According to PBEsol, a Mn atom occupying a Cr lattice site in VCr₄Al (F-43m) (1 in 16) has a substitution energy of -0.36 eV. At the HSE06 level, the (110) surface plane of MgSc₃In₂ (P4/mmm) (5.0 Å film) shows a work function of 4.07 eV.